Calculated properties

CuO [P42/mmc], lattice parameters set to PdO values
functional: DFT-r2SCAN
DOS near EF (about ±0.2 eV): 0.581 states/eV per atom
⟨vF⟩: 2.835 10⁵ m/s

Ti2NbSn [P4/mmm]
functional: PET-OMat-S (machine-learned potential)
remark: without LO-TO splitting
highest-frequency Γ mode without LO–TO splitting: 247 cm-1

YAu2Sn [I4/mmm]
functional: DFT-r2SCAN
in-plane ρλ product: 11.86 10⁻¹⁶ Ω m²
ρλ along the c-axis: 11.93 10⁻¹⁶ Ω m²

Ta5Cr [P4/mmm]
functional: HSE12+SOC
DOS near EF (about ±0.2 eV): 0.851 states/eV per atom

SrMgAgSn2 [F222]
functional: DFT (LDA)
DOS near EF (about ±0.4 eV): 0.235 states/eV per atom

CaMgIn4O8 [Pm]
functional: DFT-r2SCAN
average ε∞: 3.796
isotropically averaged refractive index n(λ → ∞): 1.948

HfRhNiCu [Pmmm], +1.6% (001) biaxial strain
functional: GAM
DOS near EF (about ±0.2 eV): 0.309 states/eV per atom
⟨vF⟩: 2.996 10⁵ m/s
mean biaxial stress (tension positive): 3.472 GPa

InCuSnS3 [P21/m]
functional: DFT-r2SCAN
mh* (harmonic average over directions): 0.603 m_e
polycrystalline shear modulus in the Voigt-Reuss-Hill approximation: 14.46 GPa
Young's modulus E in the Hill approximation: 39.12 GPa
Poisson's ratio νH in the Hill approximation: 0.353
isotropic aggregate VP: 3.497 km/s

Hg3Ga3TeSe2I3 [P31m]
functional: PBEsol+D4
me*: 0.11 m_e

V4Se4BrCl3 [Cm]
functional: r2SCAN+D3(BJ)
magnetic moment per atom: 0.67 μ_B/atom

B2Al2NAs3 [C2]
functional: MS1
me*: 0.26 m_e

Al5P2As3 [Imm2]
functional: DFT-PBEsol
B0: 78 GPa

Ru2PtAg [Pmmm]
functional: DFT (LDA)
volume: 14.2 Å³ per atom

Al2NP [P3m1], at p = 7.5 GPa
functional: DFT-HSE06
calculated electronic band gap: 0.35 eV

W2Al [I4/mmm]
functional: DFT-r2SCAN
calculated electronic band gap: 0.00 eV

NbAl [P63/mmc]
functional: DFT-PBEsol
remark: without LO-TO splitting
highest-frequency Γ mode without LO–TO splitting: 344 cm-1

CdCN2 [I-42d], +0.75% biaxial strain in the (100) plane
functional: DFT-PBEsol
E_strain: 0.366 meV per atom
mean biaxial stress (tension positive): 0.477 GPa

SrCd2F6 [P-31m]
functional: DFT-PBEsol
B0: 60 GPa

K2NaRhH6 [P-3m1]
functional: MACE-MPA-0 (machine-learned potential)
polycrystalline shear modulus in the Voigt-Reuss-Hill approximation: 7.55 GPa
Young's modulus E in the Hill approximation: 19.14 GPa
C11: 29.79 GPa
C12: 8.88 GPa
C13: 1.16 GPa
C33: 41.57 GPa

SnC5Si2 [Amm2]
functional: DFT-PBEsol
DOS near EF (about ±0.2 eV): 0.180 states/eV per atom

KSe [P63/mmc], on the lattice of KTe
functional: DFT-r2SCAN
calculated electronic band gap: 1.25 eV

Hg2Zn3S2Te3 [Imm2], uniaxially strained by -2% along [100]
functional: Stillinger-Weber (force field)
frequency of the lowest Γ-point optical mode (negative values denote imaginary frequencies): 36.60 cm-1

Na4Zn [I4/mmm]
functional: DFT-PBEsol
volume: 30.2 Å³ per atom

Na2TaBiO6 [R3], +1.6% (10-10) biaxial strain, out-of-plane dimension fixed
functional: DFT-PBEsol
E_strain: 5.807 meV per atom
mean biaxial stress (tension positive): 4.492 GPa